compound & space group & method & cell volume per atom [Å³ per atom] \\
\hline
W2Zr2C3 & Imm2, No. 44 & GGA-PBEsol & 13 \\
Tl2CuPS2 & I-4m2, No. 119 & GGA-PBEsol & 24 \\
TlBi2O4F & C2/m, No. 12 & GGA-PBEsol & 14 \\
Ga2CoRh3 & P2/m, No. 10 & SevenNet-l3i5 (machine-learned potential) & 14 \\
SrCaRh4Sn4 & Cmmm & GGA-PBEsol & 22 \\
AuCu3I4 & P-43m, No. 215 & PET-OMAD-S+D3(BJ) (machine-learned potential) & 27 \\
RuHfZr4 & P4/mmm, No. 123 & DFT-LDA & 20 \\
Cu2LaGe2 & I4/mmm, No. 139 & HSE & 18 \\